| Compound | Space group | Case | Method | Remark | Result |
|---|---|---|---|---|---|
| Hf3Zr4TaN8 | P3m1 | oxygen atom occupying a nitrogen lattice site (site 3 of 8), 12.5% O doping | TPSS | - | density of states within about 0.4 eV of the Fermi level 0.310 states/eV per atom |
| hafnium zirconate(110) surface | I41/amd | 3.6 Å slab | DFT (r2SCAN) | - | ionization potential 6.12 eV |
| Ba3Ga2Si4 | C2/m | - | BEEF-vdW | - | density of states within about 0.4 eV of the Fermi level 0.440 states/eV per atom |
| Sr3CoC3N3 | P63/m | (0001) surface, 8.0 Å film | DFT (PBEsol) | - | surface energy 0.67 J/m² |
| Sc2Ni6Ge | C2/m | - | DFT (r2SCAN) | - | density of states within about 0.4 eV of the Fermi level 0.673 states/eV per atom |
| Ti2Au2C(10-11) surface | R-3m | 5.2 Å slab | hybrid DFT (HSE06) | - | work function 3.85 eV |
| orthorhombic lanthanum gallium oxide | - | cadmium atom occupying a gallium lattice site, sublattice concentration 1/8 | vdW-DF-cx | doubtful: the moment doesn't fit the electron count, so bands are partly filled on this k-mesh | net spin moment of the cell 0.829 μB; largest spin moment on one atom 0.110 μB |
| Sn2Ge3STe4 | Cm | gallium atom occupying a germanium lattice site (6-fold site), sublattice concentration 1/9 | DFT (r2SCAN) | - | lattice constant a 7.609 Å; lattice constant b 20.73 Å; lattice constant c 4.543 Å; mean distance from the doped site to its 6 nearest neighbours 3.092 Å; change in volume per atom -1.505 % |
| K4MgCdSn2(11-20) surface | P-6m2 | 7.8 Å slab | DFT (PBEsol) | - | work function 2.65 eV |
| HfTi2Cr2N5 | R3m | zirconium atom occupying a titanium lattice site (site 1 of 2), sublattice concentration 1/8 | DFT (PBEsol) | - | lattice constant a 3.035 Å; lattice constant c 35.95 Å; mean distance from the doped site to its 6 nearest neighbours 2.196 Å; change in volume per atom 1.418 % |
| Cs2MnSnTe4(001) surface | Fddd | 6.3 Å slab | DFT (PBEsol) | - | ionization potential 4.10 eV |
| Ta3MoN4 | P2/m | - | MACE-MPA-0 (machine-learned potential) | - | shear modulus (Hill average) 162.1 GPa; Young's modulus (Hill average) 428.2 GPa; Poisson's ratio (Hill average) 0.321; longitudinal speed of sound in a polycrystal 6.760 km/s; transverse speed of sound in a polycrystal 3.473 km/s; elastic Debye temperature 525.0 K |